Relaxed structures from a DFT study of an adlayer of Me-amd on Co/Si-terminated CoSi2(110)

They can include metastable forms and reference structures, such as a clean host or a free molecule. Learned potentials proposed many of the starting structures, and made any amorphous part.

A slab (C8Co40H18N4Si80), relaxed in rev-vdW-DF2 with the first 72 atoms held:
150
Lattice="13.1029 0 0 -4.3676 12.3535 0 0 0 25" pbc="T T F"
Co 0 0 6
Co 6.551 0 6
Si 2.184 0.772 6
Si 8.735 0.772 6
Si 0 2.316 6
Si 6.551 2.316 6
Co 2.184 3.088 6
Co 8.735 3.088 6
Si 4.368 3.861 6
Si 10.919 3.861 6
Si 2.184 5.405 6
Si 8.735 5.405 6
Co -2.184 6.177 6
Co 4.368 6.177 6
Si 0 6.949 6
Si 6.551 6.949 6
Si -2.184 8.493 6
Si 4.368 8.493 6
Co 0 9.265 6
Co 6.552 9.265 6
Si 2.184 10.037 6
Si 8.735 10.037 6
Si 0 11.581 6
Si 6.551 11.581 6
Co 3.276 0 7.891
Co 9.827 0 7.891
Si 5.46 0.772 7.891
Si 12.011 0.772 7.891
Si 3.276 2.316 7.891
Si 9.827 2.316 7.891
Co -1.092 3.088 7.891
Co 5.459 3.088 7.891
Si 1.092 3.861 7.891
Si 7.643 3.861 7.891
Si -1.092 5.405 7.891
Si 5.46 5.405 7.891
Co 1.092 6.177 7.891
Co 7.643 6.177 7.891
Si 3.276 6.949 7.891
Si 9.827 6.949 7.891
Si 1.092 8.493 7.891
Si 7.643 8.493 7.891
Co -3.276 9.265 7.891
Co 3.276 9.265 7.891
Si -1.092 10.037 7.891
Si 5.46 10.037 7.891
Si -3.276 11.581 7.891
Si 3.276 11.581 7.891
Co 0 0 9.783
Co 6.551 0 9.783
Si 2.184 0.772 9.783
Si 8.735 0.772 9.783
Si 0 2.316 9.783
Si 6.551 2.316 9.783
Co 2.184 3.088 9.783
Co 8.735 3.088 9.783
Si 4.368 3.861 9.783
Si 10.919 3.861 9.783
Si 2.184 5.405 9.783
Si 8.735 5.405 9.783
Co -2.184 6.177 9.783
Co 4.368 6.177 9.783
Si 0 6.949 9.783
Si 6.551 6.949 9.783
Si -2.184 8.493 9.783
Si 4.368 8.493 9.783
Co 0 9.265 9.783
Co 6.552 9.265 9.783
Si 2.184 10.037 9.783
Si 8.735 10.037 9.783
Si 0 11.581 9.783
Si 6.551 11.581 9.783
Co 9.839 0.009 11.623
Co -1.066 3.104 11.625
Co 5.451 3.088 11.613
Co 1.083 6.189 11.604
Co 7.643 6.168 11.624
Co -3.263 9.251 11.621
Si 5.463 0.797 11.663
Si 12.015 0.789 11.664
Si 9.837 2.341 11.699
Si 7.654 3.843 11.705
Si 1.138 3.855 11.748
Si -1.107 5.41 11.691
Si 5.457 5.405 11.681
Si 3.27 6.92 11.683
Si 9.833 6.923 11.696
Si 1.059 8.5 11.735
Si 7.65 8.486 11.682
Si -1.067 9.998 11.733
Si 5.48 10.045 11.686
Si -3.302 11.564 11.693
Si 3.295 11.602 11.676
Co 3.246 0.001 11.788
Si 3.248 2.351 11.75
Co 3.26 9.273 11.76
Si 4.493 8.363 13.404
Si 0.149 11.517 13.423
Co 13.057 0.017 13.509
Co 6.582 0.066 13.502
Si 8.777 0.783 13.528
Si 4.461 3.827 13.539
Si 8.703 5.43 13.55
Si 2.133 5.513 13.547
Si 0.004 6.844 13.535
Si -2.237 8.471 13.507
Co 6.579 9.233 13.548
Si 8.755 10.043 13.54
Si 6.537 11.566 13.52
Si 2.115 0.855 13.634
Si -0.048 2.332 13.559
Si 6.537 2.368 13.568
Co 8.762 3.106 13.579
Si 10.98 3.829 13.569
Co 4.367 6.122 13.561
Co 10.905 6.151 13.573
Si 6.593 6.885 13.575
Si 2.176 10.079 13.627
Co 2.209 3.156 13.715
Co 0.011 9.213 13.705
H 4.301 10.836 15.343
H -2.067 10.913 15.281
N 2.52 0.632 15.414
N 2.525 9.731 15.396
N 0.356 8.953 15.625
N 2.361 2.922 15.65
C -1.811 11.664 16.039
H 1.447 4.733 16.149
H -1.662 8.591 16.071
C 3.743 10.215 16.053
C 2.567 1.74 16.2
C 1.548 9.17 16.153
H 3.199 4.702 16.436
H 4.404 9.387 16.361
H -0.805 11.42 16.423
C 2.273 4.102 16.506
C -0.676 8.408 16.512
H -0.573 7.314 16.63
H 3.501 10.843 16.926
H -2.551 11.58 16.851
H -0.653 8.878 17.508
H 2.08 3.855 17.559
C 1.859 8.797 17.58
C 2.861 1.573 17.669
H 2.934 8.651 17.726
H 3.422 0.652 17.853
H 1.348 7.865 17.851
H 3.462 2.411 18.04
H 1.934 1.526 18.264
H 1.527 9.578 18.284

A slab (C12Co40H27N6Si80), relaxed in rev-vdW-DF2 with the first 72 atoms held:
165
Lattice="13.1029 0 0 -4.3676 12.3535 0 0 0 25" pbc="T T F"
Co 0 0 6
Co 6.551 0 6
Si 2.184 0.772 6
Si 8.735 0.772 6
Si 0 2.316 6
Si 6.551 2.316 6
Co 2.184 3.088 6
Co 8.735 3.088 6
Si 4.368 3.861 6
Si 10.919 3.861 6
Si 2.184 5.405 6
Si 8.735 5.405 6
Co -2.184 6.177 6
Co 4.368 6.177 6
Si 0 6.949 6
Si 6.551 6.949 6
Si -2.184 8.493 6
Si 4.368 8.493 6
Co 0 9.265 6
Co 6.552 9.265 6
Si 2.184 10.037 6
Si 8.735 10.037 6
Si 0 11.581 6
Si 6.551 11.581 6
Co 3.276 0 7.891
Co 9.827 0 7.891
Si 5.46 0.772 7.891
Si 12.011 0.772 7.891
Si 3.276 2.316 7.891
Si 9.827 2.316 7.891
Co -1.092 3.088 7.891
Co 5.459 3.088 7.891
Si 1.092 3.861 7.891
Si 7.643 3.861 7.891
Si -1.092 5.405 7.891
Si 5.46 5.405 7.891
Co 1.092 6.177 7.891
Co 7.643 6.177 7.891
Si 3.276 6.949 7.891
Si 9.827 6.949 7.891
Si 1.092 8.493 7.891
Si 7.643 8.493 7.891
Co -3.276 9.265 7.891
Co 3.276 9.265 7.891
Si -1.092 10.037 7.891
Si 5.46 10.037 7.891
Si -3.276 11.581 7.891
Si 3.276 11.581 7.891
Co 0 0 9.783
Co 6.551 0 9.783
Si 2.184 0.772 9.783
Si 8.735 0.772 9.783
Si 0 2.316 9.783
Si 6.551 2.316 9.783
Co 2.184 3.088 9.783
Co 8.735 3.088 9.783
Si 4.368 3.861 9.783
Si 10.919 3.861 9.783
Si 2.184 5.405 9.783
Si 8.735 5.405 9.783
Co -2.184 6.177 9.783
Co 4.368 6.177 9.783
Si 0 6.949 9.783
Si 6.551 6.949 9.783
Si -2.184 8.493 9.783
Si 4.368 8.493 9.783
Co 0 9.265 9.783
Co 6.552 9.265 9.783
Si 2.184 10.037 9.783
Si 8.735 10.037 9.783
Si 0 11.581 9.783
Si 6.551 11.581 9.783
Co 11.992 3.075 11.597
Co 1.11 6.179 11.624
Co 7.629 6.152 11.603
Co 3.271 9.242 11.597
Si 5.443 10.026 11.647
Co -1.112 12.34 11.613
Si 5.431 0.754 11.659
Si 12.061 0.768 11.73
Si 3.257 2.309 11.676
Si 1.078 3.857 11.658
Si 7.687 3.852 11.73
Si -1.082 5.4 11.669
Si 3.311 6.915 11.749
Si 9.823 6.92 11.678
Si 1.091 8.489 11.695
Si 7.636 8.463 11.655
Si -1.064 10.038 11.697
Si -3.301 11.607 11.748
Si 3.27 11.551 11.663
Co 9.824 0.026 11.761
Si 9.804 2.354 11.752
Co 5.449 3.112 11.773
Si 5.426 5.438 11.762
Co 9.817 9.276 11.763
Si 6.674 2.215 13.401
Si -2.036 8.39 13.403
Si 6.668 11.476 13.405
Si 2.256 0.788 13.523
Si -0.06 2.371 13.531
Co 2.125 3.083 13.506
Si 11.018 3.84 13.544
Si 8.715 5.459 13.512
Co -2.159 6.135 13.542
Si 6.621 6.944 13.534
Si 4.329 8.543 13.501
Co 6.525 9.23 13.481
Si 2.241 10.003 13.547
Si -0.039 11.568 13.539
Co 2.16 12.312 13.493
Si 8.716 0.777 13.65
Si 4.292 3.9 13.636
Si 2.131 5.388 13.556
Si 0.063 6.891 13.584
Co 0.043 9.242 13.572
Si 8.712 10.036 13.641
Co 0.022 0.012 13.713
Co 8.757 3.108 13.709
Co 4.366 6.198 13.714
H 4.455 1.606 15.32
N 9.128 0.602 15.441
N 4.742 3.676 15.414
H 8.808 7.775 15.352
N 9.107 9.843 15.431
H 4.474 10.884 15.372
N 4.584 5.968 15.647
N 8.948 2.899 15.654
N -4.146 12.14 15.652
H -0.574 1.659 16.128
C 4.773 2.359 16.052
H 8.11 4.754 16.123
C 9.122 8.531 16.082
C 4.788 11.645 16.097
C 9.182 1.724 16.207
C 4.809 4.788 16.193
H 3.687 7.782 16.162
C 9.179 10.96 16.201
H 5.788 2.085 16.39
H 5.445 7.751 16.401
H 10.13 8.255 16.435
H 5.804 11.376 16.439
C 0.188 0.967 16.511
H 1.154 1.506 16.48
C 8.893 4.084 16.507
H 9.846 4.643 16.466
C 4.521 7.151 16.501
H 4.075 2.305 16.904
H 8.411 8.493 16.925
H 4.087 11.605 16.947
H -0.059 0.731 17.557
H 8.658 3.848 17.555
H 4.355 6.912 17.561
C 9.527 1.581 17.67
C 5.151 4.628 17.656
C -3.576 10.807 17.662
H 10.103 0.667 17.847
H 5.717 3.706 17.824
H -3 9.892 17.831
H 10.131 2.431 18.008
H 5.764 5.468 18.003
H -2.971 11.654 18.005
H 8.623 1.534 18.301
H 4.245 4.585 18.282
H 8.624 10.755 18.294

A slab (C12Co40H27N6Si80), relaxed in rev-vdW-DF2 with the first 72 atoms held:
165
Lattice="13.1029 0 0 -4.3676 12.3535 0 0 0 25" pbc="T T F"
Co 0 0 6
Co 6.551 0 6
Si 2.184 0.772 6
Si 8.735 0.772 6
Si 0 2.316 6
Si 6.551 2.316 6
Co 2.184 3.088 6
Co 8.735 3.088 6
Si 4.368 3.861 6
Si 10.919 3.861 6
Si 2.184 5.405 6
Si 8.735 5.405 6
Co -2.184 6.177 6
Co 4.368 6.177 6
Si 0 6.949 6
Si 6.551 6.949 6
Si -2.184 8.493 6
Si 4.368 8.493 6
Co 0 9.265 6
Co 6.552 9.265 6
Si 2.184 10.037 6
Si 8.735 10.037 6
Si 0 11.581 6
Si 6.551 11.581 6
Co 3.276 0 7.891
Co 9.827 0 7.891
Si 5.46 0.772 7.891
Si 12.011 0.772 7.891
Si 3.276 2.316 7.891
Si 9.827 2.316 7.891
Co -1.092 3.088 7.891
Co 5.459 3.088 7.891
Si 1.092 3.861 7.891
Si 7.643 3.861 7.891
Si -1.092 5.405 7.891
Si 5.46 5.405 7.891
Co 1.092 6.177 7.891
Co 7.643 6.177 7.891
Si 3.276 6.949 7.891
Si 9.827 6.949 7.891
Si 1.092 8.493 7.891
Si 7.643 8.493 7.891
Co -3.276 9.265 7.891
Co 3.276 9.265 7.891
Si -1.092 10.037 7.891
Si 5.46 10.037 7.891
Si -3.276 11.581 7.891
Si 3.276 11.581 7.891
Co 0 0 9.783
Co 6.551 0 9.783
Si 2.184 0.772 9.783
Si 8.735 0.772 9.783
Si 0 2.316 9.783
Si 6.551 2.316 9.783
Co 2.184 3.088 9.783
Co 8.735 3.088 9.783
Si 4.368 3.861 9.783
Si 10.919 3.861 9.783
Si 2.184 5.405 9.783
Si 8.735 5.405 9.783
Co -2.184 6.177 9.783
Co 4.368 6.177 9.783
Si 0 6.949 9.783
Si 6.551 6.949 9.783
Si -2.184 8.493 9.783
Si 4.368 8.493 9.783
Co 0 9.265 9.783
Co 6.552 9.265 9.783
Si 2.184 10.037 9.783
Si 8.735 10.037 9.783
Si 0 11.581 9.783
Si 6.551 11.581 9.783
Co -1.069 3.101 11.621
Co 5.448 3.076 11.606
Co 1.084 6.189 11.59
Co 9.822 9.253 11.607
Co 5.476 12.342 11.603
Si 5.464 0.786 11.665
Si 12.018 0.787 11.66
Si 9.844 2.313 11.679
Si 7.638 3.826 11.689
Si 1.135 3.855 11.743
Si -1.094 5.406 11.681
Si 5.446 5.381 11.665
Si 3.255 6.936 11.655
Si 9.85 6.949 11.686
Si 1.066 8.504 11.729
Si 7.629 8.51 11.734
Si -1.077 9.99 11.734
Si 5.513 10.02 11.733
Si -3.296 11.572 11.672
Si 3.301 11.606 11.676
Si 3.243 2.345 11.751
Co 7.631 6.182 11.758
Co 3.279 9.285 11.768
Co -1.119 12.352 11.783
Si 8.887 5.309 13.403
Si 4.474 8.36 13.425
Si 0.148 11.517 13.419
Co 6.587 0.048 13.507
Co 13.065 0.019 13.502
Si 8.8 0.731 13.547
Si 6.532 2.348 13.543
Co 8.771 3.051 13.55
Si 4.446 3.832 13.53
Si 2.107 5.5 13.542
Co 4.313 6.12 13.497
Si 0.039 6.859 13.529
Si -2.259 8.484 13.529
Si 8.817 10.077 13.516
Si 6.525 11.618 13.508
Si 2.121 0.847 13.634
Si -0.047 2.323 13.556
Si 10.995 3.821 13.584
Co -2.147 6.166 13.559
Si 6.505 6.92 13.629
Si 2.169 10.065 13.635
Co 2.194 3.146 13.709
Co 0.005 9.218 13.699
Co 6.6 9.245 13.706
H 4.312 10.76 15.342
H -2.053 10.915 15.303
N 2.536 0.634 15.418
H 6.496 4.664 15.361
N 6.951 6.704 15.404
N 2.492 9.736 15.417
N 2.365 2.924 15.649
N 0.316 8.974 15.633
N 6.99 9.01 15.623
H 6.74 11.049 16.046
C -1.776 11.671 16.049
C 6.907 5.398 16.064
H -1.704 8.607 16.057
C 3.722 10.188 16.07
C 2.583 1.745 16.2
H 1.426 4.719 16.154
C 7.173 7.812 16.154
C 1.503 9.198 16.172
H 3.182 4.726 16.404
H 7.91 5.049 16.362
H 4.342 9.34 16.407
H -0.762 11.429 16.41
C 2.271 4.106 16.5
C -0.722 8.44 16.516
C 7.186 10.161 16.507
H -0.616 7.347 16.653
H 8.259 10.379 16.66
H 6.245 5.42 16.947
H 3.504 10.855 16.92
H -2.493 11.592 16.884
H -0.716 8.925 17.505
H 6.713 10.009 17.491
H 2.106 3.865 17.559
C 7.637 7.647 17.579
C 1.789 8.854 17.613
C 2.895 1.582 17.667
H 8.112 6.673 17.733
H 3.485 0.675 17.84
H 8.365 8.426 17.836
H 2.862 8.736 17.789
H 1.291 7.916 17.887
H 3.476 2.434 18.037
H 1.976 1.505 18.272
H 6.798 7.73 18.29
H 1.42 9.639 18.295

A slab (C12Co40H27N6Si80), relaxed in rev-vdW-DF2 with the first 72 atoms held:
165
Lattice="13.1029 0 0 -4.3676 12.3535 0 0 0 25" pbc="T T F"
Co 0 0 6
Co 6.551 0 6
Si 2.184 0.772 6
Si 8.735 0.772 6
Si 0 2.316 6
Si 6.551 2.316 6
Co 2.184 3.088 6
Co 8.735 3.088 6
Si 4.368 3.861 6
Si 10.919 3.861 6
Si 2.184 5.405 6
Si 8.735 5.405 6
Co -2.184 6.177 6
Co 4.368 6.177 6
Si 0 6.949 6
Si 6.551 6.949 6
Si -2.184 8.493 6
Si 4.368 8.493 6
Co 0 9.265 6
Co 6.552 9.265 6
Si 2.184 10.037 6
Si 8.735 10.037 6
Si 0 11.581 6
Si 6.551 11.581 6
Co 3.276 0 7.891
Co 9.827 0 7.891
Si 5.46 0.772 7.891
Si 12.011 0.772 7.891
Si 3.276 2.316 7.891
Si 9.827 2.316 7.891
Co -1.092 3.088 7.891
Co 5.459 3.088 7.891
Si 1.092 3.861 7.891
Si 7.643 3.861 7.891
Si -1.092 5.405 7.891
Si 5.46 5.405 7.891
Co 1.092 6.177 7.891
Co 7.643 6.177 7.891
Si 3.276 6.949 7.891
Si 9.827 6.949 7.891
Si 1.092 8.493 7.891
Si 7.643 8.493 7.891
Co -3.276 9.265 7.891
Co 3.276 9.265 7.891
Si -1.092 10.037 7.891
Si 5.46 10.037 7.891
Si -3.276 11.581 7.891
Si 3.276 11.581 7.891
Co 0 0 9.783
Co 6.551 0 9.783
Si 2.184 0.772 9.783
Si 8.735 0.772 9.783
Si 0 2.316 9.783
Si 6.551 2.316 9.783
Co 2.184 3.088 9.783
Co 8.735 3.088 9.783
Si 4.368 3.861 9.783
Si 10.919 3.861 9.783
Si 2.184 5.405 9.783
Si 8.735 5.405 9.783
Co -2.184 6.177 9.783
Co 4.368 6.177 9.783
Si 0 6.949 9.783
Si 6.551 6.949 9.783
Si -2.184 8.493 9.783
Si 4.368 8.493 9.783
Co 0 9.265 9.783
Co 6.552 9.265 9.783
Si 2.184 10.037 9.783
Si 8.735 10.037 9.783
Si 0 11.581 9.783
Si 6.551 11.581 9.783
Co 5.476 3.091 11.624
Co 11.996 3.065 11.602
Co 7.638 6.154 11.596
Si 9.81 6.938 11.648
Co 3.258 9.251 11.612
Co -1.111 12.336 11.6
Si 5.444 0.768 11.658
Si 12.054 0.764 11.728
Si 3.284 2.309 11.669
Si 1.088 3.831 11.679
Si 7.677 3.826 11.747
Si -1.101 5.376 11.657
Si 5.457 5.4 11.696
Si 3.303 6.948 11.697
Si 1.071 8.518 11.741
Si 7.64 8.464 11.662
Si -1.037 10.029 11.734
Si 5.433 10.019 11.659
Si 3.258 11.575 11.674
Co 9.816 0.023 11.772
Si 9.793 2.349 11.761
Co 1.081 6.186 11.767
Co -3.274 9.291 11.764
Si -3.3 11.619 11.75
Si 2.33 5.303 13.41
Si -2.061 8.391 13.407
Si 6.673 11.479 13.4
Si 2.279 0.749 13.544
Si -0.023 2.369 13.51
Co 2.207 3.045 13.542
Si 10.986 3.851 13.533
Si 8.69 5.455 13.502
Co 10.885 6.139 13.483
Si 6.607 6.915 13.545
Si 4.332 8.481 13.538
Co 6.53 9.224 13.492
Si 2.267 10.058 13.517
Si -0.066 11.628 13.539
Co 2.123 12.35 13.505
Si 8.658 0.813 13.634
Si 6.497 2.299 13.556
Si 4.427 3.802 13.581
Co 4.409 6.154 13.573
Si -0.029 6.948 13.637
Si 8.718 10.044 13.649
Co 0.019 0.021 13.708
Co 8.732 3.11 13.712
Co 0.044 9.269 13.719
H 0.278 4.65 15.291
H 4.458 10.872 15.313
N 9.102 0.589 15.414
N 0.25 6.736 15.445
H 8.849 7.795 15.364
N 9.113 9.869 15.444
N 8.94 2.881 15.647
N 0.296 9.042 15.654
N -4.175 12.166 15.654
H 0.847 11.043 15.953
C 4.764 11.624 16.049
H 12.44 1.66 16.118
C 0.265 5.416 16.076
C 9.142 8.557 16.097
C 9.159 1.701 16.195
H 8.003 4.671 16.173
C 0.296 7.848 16.223
C 9.153 10.99 16.211
H 9.766 4.69 16.369
H 5.777 11.355 16.398
C 0.126 0.998 16.504
H 1.074 1.566 16.459
C 8.862 4.065 16.496
H 10.153 8.297 16.457
C 0.422 10.209 16.526
H -0.64 5.239 16.684
H 1.165 5.277 16.697
H 8.426 8.506 16.933
H -0.565 10.539 16.9
H 4.056 11.565 16.893
H 1.086 10.023 17.385
H -0.106 0.765 17.554
H 8.73 3.83 17.561
C 9.482 1.538 17.661
C 0.321 7.691 17.724
C -3.637 10.848 17.682
H 10.042 0.614 17.837
H -3.082 9.925 17.877
H 10.094 2.375 18.018
H -0.114 6.737 18.037
H -3.026 11.69 18.029
H 1.357 7.722 18.101
H -0.235 8.498 18.213
H 8.567 1.498 18.275
H 8.548 10.819 18.293

A slab (C12Co40H27N6Si80), relaxed in rev-vdW-DF2 with the first 72 atoms held:
165
Lattice="13.1029 0 0 -4.3676 12.3535 0 0 0 25" pbc="T T F"
Co 0 0 6
Co 6.551 0 6
Si 2.184 0.772 6
Si 8.735 0.772 6
Si 0 2.316 6
Si 6.551 2.316 6
Co 2.184 3.088 6
Co 8.735 3.088 6
Si 4.368 3.861 6
Si 10.919 3.861 6
Si 2.184 5.405 6
Si 8.735 5.405 6
Co -2.184 6.177 6
Co 4.368 6.177 6
Si 0 6.949 6
Si 6.551 6.949 6
Si -2.184 8.493 6
Si 4.368 8.493 6
Co 0 9.265 6
Co 6.552 9.265 6
Si 2.184 10.037 6
Si 8.735 10.037 6
Si 0 11.581 6
Si 6.551 11.581 6
Co 3.276 0 7.891
Co 9.827 0 7.891
Si 5.46 0.772 7.891
Si 12.011 0.772 7.891
Si 3.276 2.316 7.891
Si 9.827 2.316 7.891
Co -1.092 3.088 7.891
Co 5.459 3.088 7.891
Si 1.092 3.861 7.891
Si 7.643 3.861 7.891
Si -1.092 5.405 7.891
Si 5.46 5.405 7.891
Co 1.092 6.177 7.891
Co 7.643 6.177 7.891
Si 3.276 6.949 7.891
Si 9.827 6.949 7.891
Si 1.092 8.493 7.891
Si 7.643 8.493 7.891
Co -3.276 9.265 7.891
Co 3.276 9.265 7.891
Si -1.092 10.037 7.891
Si 5.46 10.037 7.891
Si -3.276 11.581 7.891
Si 3.276 11.581 7.891
Co 0 0 9.783
Co 6.551 0 9.783
Si 2.184 0.772 9.783
Si 8.735 0.772 9.783
Si 0 2.316 9.783
Si 6.551 2.316 9.783
Co 2.184 3.088 9.783
Co 8.735 3.088 9.783
Si 4.368 3.861 9.783
Si 10.919 3.861 9.783
Si 2.184 5.405 9.783
Si 8.735 5.405 9.783
Co -2.184 6.177 9.783
Co 4.368 6.177 9.783
Si 0 6.949 9.783
Si 6.551 6.949 9.783
Si -2.184 8.493 9.783
Si 4.368 8.493 9.783
Co 0 9.265 9.783
Co 6.552 9.265 9.783
Si 2.184 10.037 9.783
Si 8.735 10.037 9.783
Si 0 11.581 9.783
Si 6.551 11.581 9.783
Co 5.478 3.091 11.624
Co 11.997 3.064 11.603
Co 7.639 6.154 11.596
Si 9.811 6.937 11.647
Co 3.256 9.251 11.613
Co -1.111 12.34 11.597
Si 5.446 0.769 11.658
Si 12.055 0.763 11.73
Si 3.286 2.312 11.669
Si 1.088 3.831 11.678
Si 7.679 3.826 11.749
Si -1.099 5.375 11.655
Si 5.459 5.4 11.695
Si 3.304 6.949 11.697
Si 1.066 8.518 11.748
Si 7.638 8.463 11.663
Si -1.042 10.033 11.73
Si 5.431 10.019 11.659
Si 3.258 11.574 11.676
Co 9.817 0.023 11.773
Si 9.794 2.349 11.762
Co 1.082 6.187 11.763
Co -3.279 9.291 11.761
Si -3.299 11.619 11.752
Si 2.333 5.302 13.402
Si -2.067 8.388 13.405
Si 6.674 11.479 13.401
Si 2.282 0.751 13.544
Si -0.02 2.37 13.512
Co 2.209 3.047 13.542
Si 10.99 3.855 13.534
Si 8.697 5.455 13.5
Co 10.893 6.141 13.481
Si 6.609 6.914 13.546
Si 4.328 8.48 13.539
Co 6.527 9.223 13.492
Si 2.256 10.054 13.523
Si -0.061 11.636 13.531
Co 2.125 12.348 13.506
Si 8.66 0.812 13.636
Si 6.499 2.3 13.556
Si 4.431 3.803 13.584
Co 4.411 6.154 13.572
Si -0.022 6.947 13.641
Si 8.716 10.042 13.649
Co 0.022 0.019 13.709
Co 8.735 3.11 13.714
Co 0.022 9.278 13.712
H 4.454 10.872 15.32
N 9.109 0.588 15.415
H 0.079 4.687 15.354
N 0.378 6.755 15.431
H 8.843 7.794 15.366
N 9.125 9.865 15.441
N 8.954 2.88 15.647
N 0.223 9.053 15.651
N -4.156 12.162 15.654
H 12.467 1.658 16.128
C 0.395 5.444 16.082
C 9.15 8.554 16.094
H -0.581 10.921 16.129
C 4.771 11.624 16.052
C 9.177 1.7 16.194
H 8.062 4.697 16.16
C 0.45 7.873 16.2
C 9.176 10.986 16.208
H 9.819 4.661 16.402
H 1.404 5.169 16.433
H 10.163 8.286 16.445
H 5.786 11.35 16.391
C 0.155 0.994 16.506
H 1.104 1.56 16.454
C 8.893 4.064 16.5
C 0.186 10.233 16.511
H 1.149 10.777 16.477
H -0.314 5.407 16.927
H 8.442 8.51 16.938
H 4.072 11.571 16.903
H -0.068 0.76 17.557
H 8.725 3.825 17.56
H -0.058 9.995 17.557
C 9.517 1.539 17.656
C 0.806 7.721 17.659
C -3.594 10.841 17.674
H 10.085 0.618 17.825
H 1.386 6.809 17.825
H -3.028 9.922 17.857
H 10.126 2.38 18.007
H 1.409 8.57 17.999
H -2.985 11.686 18.017
H 8.609 1.492 18.281
H -0.094 7.666 18.295
H 8.6 10.802 18.297

A slab (C16Co40H36N8Si80), relaxed in rev-vdW-DF2 with the first 72 atoms held:
180
Lattice="13.1029 0 0 -4.3676 12.3535 0 0 0 25" pbc="T T F"
Co 0 0 6
Co 6.551 0 6
Si 2.184 0.772 6
Si 8.735 0.772 6
Si 0 2.316 6
Si 6.551 2.316 6
Co 2.184 3.088 6
Co 8.735 3.088 6
Si 4.368 3.861 6
Si 10.919 3.861 6
Si 2.184 5.405 6
Si 8.735 5.405 6
Co -2.184 6.177 6
Co 4.368 6.177 6
Si 0 6.949 6
Si 6.551 6.949 6
Si -2.184 8.493 6
Si 4.368 8.493 6
Co 0 9.265 6
Co 6.552 9.265 6
Si 2.184 10.037 6
Si 8.735 10.037 6
Si 0 11.581 6
Si 6.551 11.581 6
Co 3.276 0 7.891
Co 9.827 0 7.891
Si 5.46 0.772 7.891
Si 12.011 0.772 7.891
Si 3.276 2.316 7.891
Si 9.827 2.316 7.891
Co -1.092 3.088 7.891
Co 5.459 3.088 7.891
Si 1.092 3.861 7.891
Si 7.643 3.861 7.891
Si -1.092 5.405 7.891
Si 5.46 5.405 7.891
Co 1.092 6.177 7.891
Co 7.643 6.177 7.891
Si 3.276 6.949 7.891
Si 9.827 6.949 7.891
Si 1.092 8.493 7.891
Si 7.643 8.493 7.891
Co -3.276 9.265 7.891
Co 3.276 9.265 7.891
Si -1.092 10.037 7.891
Si 5.46 10.037 7.891
Si -3.276 11.581 7.891
Si 3.276 11.581 7.891
Co 0 0 9.783
Co 6.551 0 9.783
Si 2.184 0.772 9.783
Si 8.735 0.772 9.783
Si 0 2.316 9.783
Si 6.551 2.316 9.783
Co 2.184 3.088 9.783
Co 8.735 3.088 9.783
Si 4.368 3.861 9.783
Si 10.919 3.861 9.783
Si 2.184 5.405 9.783
Si 8.735 5.405 9.783
Co -2.184 6.177 9.783
Co 4.368 6.177 9.783
Si 0 6.949 9.783
Si 6.551 6.949 9.783
Si -2.184 8.493 9.783
Si 4.368 8.493 9.783
Co 0 9.265 9.783
Co 6.552 9.265 9.783
Si 2.184 10.037 9.783
Si 8.735 10.037 9.783
Si 0 11.581 9.783
Si 6.551 11.581 9.783
Si 5.437 0.754 11.648
Co 11.992 3.063 11.594
Si 1.069 3.842 11.648
Co 7.624 6.152 11.594
Si 9.804 6.931 11.648
Co 3.257 9.24 11.594
Si 5.437 10.019 11.648
Co -1.111 12.328 11.594
Si 12.059 0.757 11.732
Si 3.271 2.288 11.652
Si 7.692 3.846 11.732
Si -1.097 5.377 11.652
Si 3.324 6.934 11.732
Si 7.638 8.465 11.652
Si -1.044 10.022 11.732
Si 3.271 11.554 11.652
Co 9.826 0.022 11.759
Si 9.8 2.346 11.752
Co 5.458 3.11 11.759
Si 5.433 5.434 11.752
Co 1.091 6.198 11.759
Si 1.065 8.523 11.752
Co -3.277 9.287 11.759
Si -3.303 11.611 11.752
Si 6.663 2.205 13.408
Si 2.296 5.294 13.408
Si -2.072 8.382 13.408
Si 6.663 11.47 13.408
Si 2.27 0.764 13.532
Si -0.042 2.357 13.508
Co 2.159 3.047 13.483
Si 11.005 3.853 13.532
Si 8.693 5.445 13.508
Co 10.894 6.135 13.483
Si 6.638 6.941 13.532
Si 4.326 8.534 13.508
Co 6.527 9.223 13.483
Si 2.27 10.029 13.532
Si -0.042 11.622 13.508
Co 2.159 12.312 13.483
Co 0.017 0.004 13.711
Si 8.712 0.766 13.65
Co 8.752 3.092 13.711
Si 4.344 3.855 13.65
Co 4.384 6.181 13.711
Si -0.023 6.943 13.65
Co 0.016 9.269 13.711
Si 8.712 10.031 13.65
N 9.126 0.587 15.447
H 4.458 1.607 15.382
N 4.757 3.675 15.447
H 0.09 4.695 15.381
N 0.389 6.764 15.447
H 8.824 7.783 15.382
N 9.124 9.852 15.447
H 4.458 10.872 15.382
N 8.955 2.885 15.657
N 4.586 5.973 15.657
N 0.217 9.062 15.657
N -4.149 12.15 15.657
H 12.489 1.652 16.13
C 4.783 2.367 16.103
H 8.12 4.738 16.133
C 0.414 5.455 16.103
H 3.754 7.828 16.13
C 9.149 8.543 16.103
H -0.62 10.915 16.131
C 4.783 11.632 16.103
C 9.188 1.709 16.21
C 4.819 4.797 16.211
C 0.448 7.886 16.211
C 9.186 10.974 16.211
H 1.125 1.544 16.448
H 5.799 2.092 16.44
H 9.861 4.636 16.442
H 1.429 5.18 16.441
H 5.492 7.721 16.448
H 10.165 8.268 16.441
H 1.12 10.813 16.445
H 5.799 11.356 16.44
C 0.173 0.982 16.506
C 8.911 4.071 16.506
C 4.54 7.159 16.506
C 0.17 10.248 16.506
H 4.088 2.331 16.96
H -0.283 5.419 16.959
H 8.453 8.508 16.959
H 4.087 11.597 16.96
H -0.046 0.752 17.56
H 8.697 3.841 17.561
H 4.321 6.929 17.56
H -0.047 10.018 17.561
C 9.54 1.567 17.673
C 5.17 4.655 17.674
C 0.798 7.743 17.675
C -3.566 10.831 17.674
H 10.111 0.649 17.848
H 5.746 3.739 17.848
H -2.993 9.915 17.849
H 1.37 6.826 17.851
H 10.152 2.413 18.006
H 5.778 5.504 18.009
H 1.409 8.59 18.009
H -2.957 11.679 18.009
H 8.64 1.527 18.31
H 4.27 4.609 18.309
H -0.103 7.702 18.309
H 8.636 10.788 18.309
